| Compound | System | Functional | Remark | Minimum segregation energy over all sites, relative to the most stable bulk Mo site (negative if bound) [eV] |
|---|---|---|---|---|
| F solute at the Σ9 (221)[1-10] STGB in bcc Mo | 1.12 solute atoms/nm² | RPBE | the same calculation in r2SCAN missed its lab check | -2.63 |